DFT results

| crystal | symmetry | functional | calculated band gap [eV] |
|---|---|---|---|
| ScNiMg | P-62m, no. 189 | optPBE-vdW | 0.00 |